First-principles data

Formula	Space group	System	Method	Median speed (heat carriers along the best direction) [km/s]	Median lifetime (heat carriers along the best direction) [ps]
rhombohedral InSiTe	R$\bar{3}$m, #166	temperature: 300 K	r2SCAN+rVV10	1.5	69